{"compound": "FeMn3", "space_group": "Immm, orthorhombic", "system": "(010) facet", "method": "r²SCAN", "specific surface energy [J/m^2]": 2.08}
{"compound": "ZnMg2As2", "space_group": "P3m1, trigonal", "system": "(11-20) facet", "method": "r2SCAN+rVV10", "specific surface energy [J/m^2]": 0.90}
{"compound": "2H-zinc sulfide", "method": "HSEsol", "computed Eg (direct) [eV]": 3.37, "ρ_calc [g/cm3]": 4.19, "energy above the convex hull of competing phases [meV per atom]": -572, "measured": "band gap 3.91 eV (2H, 2 K, gap at Gamma), density 4.09 g/cm³ (wurtzite 2H, X-ray density)"}
{"compound": "Zn3SrO4", "space_group": "Cm, monoclinic", "method": "Boltzmann equation in r2SCAN", "proportion of κL due to wave-like phonon tunnelling at 300 K (Boltzmann equation, r2SCAN) [%]": 6.91, "ratio of κL in the most conductive direction to that in the least conductive at 300 K (Boltzmann transport, r²SCAN)": 1.86, "lattice thermal conductivity along the least conductive direction at 300 K (BTE, r2SCAN) [W/mK]": 2.78, "average phonon broadening relative to mode frequency at 300 K from the BTE with the r2SCAN functional [%]": 3.48, "orientationally averaged κ_lat at 300 K from r2SCAN [W/mK]": 3.99}
{"compound": "CdFe2Sc6", "space_group": "Immm, orthorhombic", "method": "r²SCAN", "computed Eg [eV]": 0.00}
{"compound": "Cd2Na13", "space_group": "P-1, triclinic", "system": "(032) facet", "method": "r2SCAN+rVV10", "E_vac − EF [eV]": 2.82}
{"compound": "Cd5Ag5Sr2", "space_group": "Pmmm, orthorhombic", "method": "r²SCAN", "ρ_calc [g/cm3]": 7.61, "energy above the convex hull of competing phases [meV per atom]": -2, "E_coh [eV per atom]": 2.18, "electronic DOS g(EF) [per eV per atom]": 0.42}
{"compound": "MnCa4S5", "space_group": "I-4, tetragonal", "method": "derived from displacements and Berry phases for the dielectric response (r2SCAN+rVV10)", "average polar-mode frequency ⟨ω⟩ [1/cm]": 271}